Calculated properties

According to HSE06 ΔSCF on r2SCAN geometries, Ca on Zr's site next to Nb on Zr's site in monoclinic ZrO2 (space group P21/c) (charge -1, atom: Nb with 7 O at 1.85 to 2.27 Å, part of the defect) (remark: such values missed their lab check, which had only other elements) has a ΔE_B(Nb 3d) relative to Nb_Zr (q = +1) of -0.53 eV.